Within PET-OMAD-S (machine-learned potential), CdCl6RhTl (#149) (+0.5% (10-10) biaxial strain) is found to have a lowest optical phonon at the zone centre (negative if imaginary) of 24.12 cm⁻¹. chalcopyrite ZnGeP2 (I-42d) (-1.5% biaxial strain in the (001) plane) was studied in DFT (PBEsol), where its static dielectric constant equals 13.7. When unstrained ZnGeP2 (chalcopyrite, I-42d) is measured, the static permittivity is 11.48. Within MACE-MPA-0 (machine-learned potential), HfPd5 (#65) is found to have a formation energy of -0.63 eV per atom. RhSbV (#216) was studied in TM, where its volume equals 18.1 Å³ per atom.